We ran r2SCAN on ZrTi2WC4 in C2/m, no. 12 and found that its cell volume per atom is 11 Å³/atom. We ran rev-vdW-DF2 on Ca3Sn5GeP6 in Cm, no. 8 and found that its cell volume per atom is 24 Å³/atom. We ran r2SCAN on Ir3Rh2 in I4/mmm and found that its cell volume per atom is 14 Å³/atom. We ran PBEsol on Ti4Mo3 in R-3m and found that its cell volume per atom is 16 Å³/atom. We ran r2SCAN on IrFe8 in I4/mmm (remark: doubtful: it relaxed to a cell whose proportions differ from the given one's by over 8%) and found that its cell volume per atom is 12 Å³/atom. We ran r2SCAN on La2GaSi5 in Amm2, no. 38 and found that its cell volume per atom is 20 Å³/atom. When TiRuBi2O8 in Amm2, no. 38 is calculated with PBEsol, the cell volume per atom is 13 Å³/atom. We ran PBEsol on Mg2Ag3In in Cmmm and found that its cell volume per atom is 18 Å³/atom.